WSe2, isolated sheet by LDA -> ionization potential (IP) 5.35 eV
HfSe2, sheet, two layers, turned 180°, Se over Se by PBE+D3(BJ) -> ionization potential (IP) 6.12 eV
MoSe2, isolated sheet, 180°-twisted bilayer, Se-on-Se stacking by PBE+D2 -> ionization potential (IP) 5.30 eV
MoTe2, isolated sheet, bilayer, one layer rotated by 180°, Te at the hollow site by PBE -> ionization potential (IP) 4.88 eV
Ga2SeS, sheet, two layers, parallel, S over Se by PBE+D3(BJ) (remark: doubtful) -> ionization potential (IP) 5.53 eV
GaS, isolated sheet, bilayer, 0° twist, S atop S by PBE+D3(BJ) -> ionization potential (IP) 6.04 eV
GaTe, sheet, two layers, turned 180°, Te over a hollow by LDA -> ionization potential (IP) 5.04 eV
PtSSe, isolated sheet by LDA (remark: doubtful) -> ionization potential (IP) 6.54 eV
Sb2SeTe2, isolated sheet, bilayer, 0° twist, Te atop Sb by HSE06@PBE (remark: doubtful) -> ionization potential (IP) 5.37 eV
GeSb2Te4, isolated sheet, two monolayers stacked with a 180° twist, tellurium above antimony by TPSS (remark: doubtful) -> ionization potential (IP) 4.17 eV
InS, isolated sheet, two stacked monolayers, same orientation, sulfur over hollow sites by PBEsol+D3 -> ionization potential (IP) 6.24 eV
PtSe2, sheet, two layers, parallel, Se over Pt by PBE+D3(BJ) -> ionization potential (IP) 5.13 eV
SnS2, isolated sheet, untwisted bilayer, S over a subsurface S site of the other layer by HSE06 -> ionization potential (IP) 7.32 eV
GaSe, isolated sheet, bilayer, one layer rotated by 180°, Se at the hollow site by PBE+D3(BJ) -> ionization potential (IP) 5.45 eV
WSeTe, isolated sheet, two stacked monolayers, same orientation, selenium over hollow sites by rVV10 (remark: doubtful) -> ionization potential (IP) 4.12 eV
InGaS2, sheet, two layers, turned 180°, S over S by LDA (remark: doubtful) -> ionization potential (IP) 5.91 eV
Tl2O, sheet, two layers, turned 180°, Tl over Tl by HSE06@PBE -> ionization potential (IP) 5.10 eV
InGaSSe, sheet by vdW-DF2 (remark: doubtful) -> ionization potential (IP) 6.15 eV
MgCl2, isolated sheet, untwisted bilayer, Cl over a subsurface Cl site of the other layer by HSEsol -> ionization potential (IP) 9.19 eV
WSTe, isolated sheet by r2SCAN+rVV10 (remark: doubtful) -> ionization potential (IP) 4.49 eV
Bi2SSe2, isolated sheet, two monolayers stacked with a 180° twist, selenium above bismuth by PBE+D3(BJ) -> ionization potential (IP) 5.63 eV
ordered In0.5Ga0.5Te, isolated sheet, two monolayers stacked with a 180° twist, tellurium above indium by PBEsol+D3 (remark: doubtful) -> ionization potential (IP) 5.01 eV
InSe, isolated sheet, 180°-twisted bilayer, Se-on-Se stacking by PBE+D3 -> ionization potential (IP) 5.74 eV
PbI2, sheet, two layers, parallel, I over Pb by HSEsol -> ionization potential (IP) 6.93 eV